Computed values

We ran r²SCAN+rVV10 on ScTeSe4 (space group C2/m) and found that its ρλ along the worst axis is 46.4 ×10⁻¹⁶ Ω m².

We ran r²SCAN shifted to the HSE06 gap on orthorhombic Cr2BaS4 (space group Pmmn) and found that its computed absorption onset energy minus bandgap is 0.05 eV, its absorption threshold for vertical transitions at α = 10 μm⁻¹ is 2.61 eV, its direct absorption coefficient at 589 nm is 0.00 per μm and its ideal solar cell efficiency for a 0.5 μm thick absorber with direct absorption only is 11.9 %.

When tetragonal Ni2MoSi2 (space group P4/mbm) is calculated with r2SCAN, the wavelength of the dip in R(λ) is 660 nm and the dip reflectivity R_dip is 43 %.

When trigonal Zn2NaRbSb2 (space group P-3m1) is calculated with HSE06, the computed direct band gap is 1.43 eV, the bandgap calculated with spin–orbit coupling (SOC) is 1.21 eV and the computed direct band gap with SOC is 1.21 eV.